## FeAlGe (iron aluminum germanide) (space group P4_2/mmc), Ni_Fe defect, 1/8 substitution
MACE-MPA-0 (machine-learned potential) results
remark: doubtful
energy of substitution: -0.47 eV